Calculated properties

crystal & space group & system & functional & remark & result \\
\hline
rutile TiO2 with 2 Al for Ti and 1 O vacancy in 8 formula units & - & lowest arrangement found, (101) film strained 50% of the way to the lattice of SnO2, space group P1 & PBEsol & not checked against measurements; the film keeps a shear from its dopants' order & in-plane misfit strain from the basal lattice constant (tensile positive) 2.43 %; film in-plane strain set through cell parameter c (positive in tension) 4.48 % \\
Y$_2$Si$_2$O$_7$ (amorphous) & - & one H2O molecule, at the TS, bottleneck of one cell, d(center–nearest atom) = 1.05 Å in the unperturbed host, guest–host d$_{min}$ = 1.55 Å for H···O & r2SCAN+rVV10 & a learned potential made the glass; bonds of the glass change; for the intact gas, which may also react with the glass; what the saddle joins is unconfirmed; the barrier is only a lower bound for its path; a lower path may be missing & total Bader charge of the molecule -0.03 e; maximum bond length in the molecule 1.002 Å; largest shift in position of a host atom 1.46 Å; energy cost of deforming the glass 2.33 eV \\
a-InGaZnO (In:Ga:Zn = 4:1:1) & - & O atom (neighbours In at 2.19 Å (which has 6 O), In at 2.20 Å (6 O), In at 2.24 Å (6 O), In at 2.36 Å (6 O), In at 2.46 Å (6 O)), defect-free, melt-quenched sample 6, broadened by 1 eV, energy scale aligned to the experimental peak of ZnO & r2SCAN with a full core hole & such values missed their lab check; a learned potential made the glass & oxygen K-edge XAS onset (0.25 Mb cross-section threshold) 531.99 eV; centre of gravity of the oxygen K-edge X-ray absorption spectrum over 528–548 eV 537.86 eV; energy of the 1st of 2 peaks in the oxygen K-edge X-ray absorption spectrum 534.1 eV; O K-edge NEXAFS peak energy (2nd peak out of 2) 538.0 eV \\
reaction Ni(dmap)2(g) + 2 Al(CH3)3(g) + H2(g) → Ni(s) + 2 Al(dmap)(CH3)2(g) + 2 CH4(g) & - & dmap: 1-dimethylamino-2-propoxide & CCSD(T) with measured sublimation enthalpies & - & ΔH$_{rxn}$(298 K) -4.98 eV \\
Si-N bond scission by aqueous H$_3$PO$_4$ in Si(NH$_2$)$_2$F-NHSiH$_3$ (a model cluster for Si3N4) & - & 6 additional explicit water molecules, 1 M etchant, associative mechanism & ωB97M-V/C-PCM//B3LYP-D4 & this method missed its lab check & relative Gibbs energy of the pre-reactive complex (25 °C, separated reactants as zero) 28.2 kJ mol⁻¹; Gibbs free energy of the first transition state (Si-O bond formation) relative to the separated reactants at 25 °C 32.2 kJ mol⁻¹; free-energy difference at 25 °C (first intermediate, an adduct, minus separated reactants) -17.9 kJ mol⁻¹; free energy of the hydrogen-transfer transition state TS2 with respect to the isolated reactants at 25 °C -5.4 kJ mol⁻¹; ΔG(separated reactants → adduct Int2) at 25 °C -39.9 kJ mol⁻¹; TS3 free energy referenced to the free reactants (Si-O bond making, 25 °C) -1.1 kJ mol⁻¹ \\
a-SiCN:H (21 at.% H, Si$_{46}$N$_{32}$C$_{26}$H$_{28}$) & - & reaction Si-H + HBr → Si-Br + H2 of one molecule with one Si-H bond, at one 1.5 Å bond picked as typical, with the attacked Si bonded to H at 1.50, C at 1.78, C at 1.82 and C at 1.97 Å, and the leaving H to 1 Si, in the product & r2SCAN+rVV10 & the glass is a bond-switching model & Si–Br distance (attacked atom to the molecule's Br) 2.31 Å \\
interstitial H in amorphous In-Ga-O with an In/Ga atomic ratio of 1/2 & - & averaged across samples & DD-PBE0 + transition-state theory with r2SCAN prefactors & a learned potential made the glass; the activation energy is too high, to judge by measurements & base-10 logarithm of the defect diffusivity in cm²/s at 100 °C, Fermi energy at the conduction band edge, with trapping at charge -1 -20.0; base-10 logarithm of the defect diffusivity in cm²/s at 200 °C, Fermi energy at the conduction band edge, with trapping at charge -1 -16.1; base-10 logarithm of the defect diffusivity in cm²/s at 300 °C, Fermi energy at the conduction band edge, with trapping at charge -1 -13.5; base-10 logarithm of the defect diffusivity in cm²/s at 400 °C, Fermi energy at the conduction band edge, with trapping at charge -1 -11.6 \\
Al-site-doped AlAs (F-43m) with 6.8×10²⁰ Si atoms per cm³ (3.12% of that sublattice) & - & neutral dopants on a regular lattice, r2SCAN cell of the dopant-free crystal, SOC off & LAK on r2SCAN geometries & not checked against measurements & v$_{doped}$/v$_{undoped}$ (band velocity at the Fermi surface, supercell folding corrected) 0.89; retained spectral weight (unfolded band, Fermi surface) 82 %; Si-derived fraction of the band at the Fermi level E$_F$ 11 %; fraction of the band on the replaced host atom prior to doping, at the Fermi surface 1.9 % \\
B-doped silica glass with B/Si = 4/15 (simulated as Si$_{30}$B$_8$O$_{72}$) & - & one He atom, at the minimum-energy site of one simulation cell, centre 3.28 Å from the closest atom of the guest-free glass, closest contact He···O = 3.28 Å & r2SCAN on r2SCAN+rVV10 geometries & not checked against measurements; the glass is a bond-switching model & insertion energy (from the gas phase, negative when bound) -0.01 eV \\
[VCl$_2$(OH)$_2$(H$_2$O)$_2$]- in aqueous media & - & octahedral, S = 1 & B3LYP-D4/C-PCM with no outer waters & - & harmonic wavenumber of the highest-frequency mode 3818 cm-1 \\
Si-O bond breaking by F⁻(aq) in SiO$_2$ modeled as a Si(OSiH$_3$)(OH)$_2$-OSiH$_3$ cluster & - & without additional explicit water molecules, etchant 1 mol L⁻¹, associative route & r2SCAN-D4/SMD//B3LYP-D4 & this method missed its lab check; with so few waters the barrier may be far off & free energy of activation ΔG$_{act}$ (25 °C, max. rise from reactants or any prior minimum) 40.9 kJ mol⁻¹; decadic logarithm of the Eyring–Polanyi rate per bond in s⁻¹ at 25 °C with etchant at 1 mol dm⁻³ 5.6 \\
clean (110) surface of InP & - & reaction Ga(C2H5)3(g) → Ga(C2H5)2* + C2H5* (dissociative adsorption; Ga(C2H5)2 goes to the P atom and C2H5 to the In atom) at two top atoms that face each other across a trough (bare In and bare P), 1.47 nm² slab cell & r2SCAN+rVV10 & this method missed its lab check on barriers & energy barrier measured from the adsorbed state 0.10 eV; apparent barrier referenced to separated reactants -1.46 eV; activation energy for the back reaction 0.05 eV; max(E$_j$ − E$_i$) over all states i and later states j of the reaction path 0.10 eV \\
magnesium zinc selenide MgZn$_3$Se$_4$ & P$\bar{4}$3m & Pd-for-Mg substitution (Pd$_{\mathrm{Mg}}$), ordered alloy & r²SCAN & this charge state isn't settled & palladium Bader net charge at a total defect charge of +1 0.36 e \\
the aqueous cleavage of the Si-N bond of Si(NH2)3-NH2 (a cluster model of silicon nitride) by HF with H3PO4 & - & 3 further explicit waters, etchant at 1 mol/L, its parts already together, a second alternative to the lowest path found, associative path & ωB97M-V/C-PCM//B3LYP-D4 & this method missed its lab check; rough, as a constrained structure stands in for a saddle; ωB97M-V's Si-N barriers are far below those from measured etch rates & free energy of activation ΔG$_{act}$ (25 °C, max. rise from reactants or any prior minimum) 39.8 kJ mol⁻¹ \\
free-standing TiO$_2$ in the rutile structure (P42/mnm, (110) slab, thickness = 4 cation layers) & - & 2×1 cell, 1 × (3 O replaced by 2 N) on each face per 38 Å² cell & r2SCAN+rVV10 & not checked against measurements; these methods wrongly put other TiO2 phases below rutile & ΔE$_f$ with respect to the bulk rutile (P42/mnm) phase and free NH$_3$ and H$_2$O at 0 K 868.6 meV per cation \\
[Ga(C$_2$H$_3$N$_3$)$_2$(OH)(H$_2$O)$_3$]2+ (solvent: water) & - & octahedral, singlet, ligand bound by 2 ring N, protonated at ring N ×2; ligand, in any protonation state: 1,2,4-triazole & ωB97M-V/SMD//B3LYP-D4 with no outer waters & - & lowest Wiberg bond order from Ga to the ligand's ring N 0.42; highest Wiberg bond order from Ga to the ligand's ring N 0.43; Wiberg bond index (WBI) between Ga and the hydroxo ligand 0.66; lowest Ga–OH2 Wiberg bond index 0.33; greatest Ga–O$_w$ Wiberg index among the water ligands 0.35 \\
surface reaction O$_2$(a) → 2 O(a) on iridium (211) precovered with 1.6 MeCp per square nanometre & - & simulation cell of 1.82 nm² in the surface plane & optB88-vdW//rev-vdW-DF2 & the same calculation in rev-vdW-DF2 missed its lab check on clean surfaces' barriers; an adsorbed state may be short-lived; no saddle was found on the path & ΔE$_{max}$ of the proposed path vs. adsorbed reactant 0.00 eV \\
polar orthorhombic (Pca21) ZrO2 with Nd on 6.25% of the cation sites and compensating vacancies on 1.56% of the O sites & - & (111) film at -2% biaxial strain, one quasi-random Zr30Nd2O63 cell, uniform polarization reversal through the tetragonal structure & r2SCAN+rVV10 & this method missed its lab check; real films switch at far lower fields & intrinsic coercive field for forward switching, from the steepest slope of the energy path 8.8 MV/cm; intrinsic coercive field from the maximum slope of the switching path, backward 4.4 MV/cm \\
amorphous In-Ga oxide (In:Ga = 2:1) & - & In atom (bonded to 6 O; to 5 O without the defect; 2.84 Å from the defect) at two interstitial H from a split H2 (charge 0; as one H on metal and a hydroxyl; the metals nearest to either H are In at 1.8 Å, Ga at 2.6 Å, In at 2.7 Å, In at 2.7 Å and In at 2.8 Å) & HSE06 on r2SCAN geometries & such values missed their lab check, which had only other elements; a learned potential made the glass; the sign means little, as η is near 1 & ¹¹⁵In quadrupolar coupling constant C_Q 146 MHz \\
intermediate formed when Mo(CH$_3$)$_2$Cl$_2$ undergoes gas-phase ligand exchange with Al(CH$_3$)$_3$ to yield Mo(CH$_3$)$_3$Cl and Al(CH$_3$)$_2$Cl & - & 2S + 1 = 3, old and new bonds coexisting & ωB97X-D3(BJ) & - & Mo–Cl distance (bond broken in the reaction) 2.53 Å; Mayer bond order of the Mo–Cl bond broken in the reaction 0.54; Al–C distance (bond broken in the reaction) 2.19 Å; Mayer bond order of the Al–C bond broken in the reaction 0.44; molybdenum–carbon distance for the bond that the reaction forms 2.21 Å; MBO(Mo–C) for the bond formed during the reaction 0.77 \\
H/Si(110) (1 ML, on-top sites) & - & ordered monolayer of the alkyne C20H38 (Si-H* + R-C≡CH → Si-CH=CHR*, R = octadecyl), coverage 3.19 molecules nm⁻², 2 per surface cell & rev-vdW-DF2 & - & number of gauche defects in the tails 0 per cell; mean number of adsorbate–substrate bonds 1 per molecule; average length of the bonds between the molecule's carbon and surface silicon 1.87 Å \\
gallium phosphide (GaP) & - & Cu-for-Ga substitution (Cu$_{\mathrm{Ga}}$), charge -1, spin 1/2, about C1 symmetry, nucleus: Ga with 4 P at 2.36 to 2.38 Å, 3.75 Å from the atom with the most spin, mean of 2 alike & DD-PBE0 on HSE06 geometries & - & Voronoi atomic spin population ρ 0.017 electrons \\
overall reaction Pt(CH$_3$)$_2$(CO)$_2$(g) + (1/2) CH$_3$OH(g) = Pt(s) + (5/2) CO(g) + 2 CH$_4$(g) & - & - & rev-vdW-DF2 & this method missed its lab check, putting depositions too far uphill & electronic energy change of the reaction, ΔE 0.01 eV; Gibbs reaction energy at 200 °C, all gases at 1 bar each -1.95 eV; Gibbs reaction energy at 300 °C, all gases at 1 bar each -2.32 eV; Gibbs reaction energy at 400 °C, all gases at 1 bar each -2.67 eV \\
SrTiO$_3$ (amorphous) & - & reaction Sr-O + H2 → Sr-H + H-O of one molecule with one Sr-O bond, at one 2.54 Å bond chosen for a low-lying TS, where the attacked Sr has 7 O neighbors and the leaving O has 1 Ti and 3 Sr, at 100°, 104° and 146° to the bond & transition-state theory on r2SCAN+rVV10 & not checked against measurements; a learned potential made the glass; other bonds change too; the search is unsure in glasses with a metal; reducing the cations instead may be far more favourable; the attacked bond doesn't fully break; no tunnelling or back reaction & reaction rate per bond at 400 °C in equilibrium with a gas reservoir at 1 bar (log10 of the value in s⁻¹) 4.4; reaction rate per bond at 900 °C in equilibrium with a gas reservoir at 1 bar (log10 of the value in s⁻¹) 5.4 \\